Calculated properties

With r2SCAN+rVV10 with HSE06 band edges, we obtain for L10 platinum manganese (110) on top of rhombohedral RbDyS2(0001) (remark: this method failed a lab check: a barrier's change between two metals on one substrate; 4f levels left out) an electron injection barrier of 2.86 eV and a hole injection barrier of 0.28 eV.